We ran r2SCAN on Ba₃LaH₈ (space group Pm3̄m) and found that its E_form is -0.61 eV/atom.
When WNi₂ (space group Immm) is calculated with r2SCAN, the magnetization M is 0.00 μB/atom.
We ran r²SCAN+U on SrCr₁₀O₁₅ (space group Cmce) and found that its D_calc is 5.16 g cm⁻³ and its energy above the convex hull of competing phases is 65 meV/atom.
When ThNi₂ (space group Cmmm) is calculated with r2SCAN, the magnetization M is 0.00 μB/atom.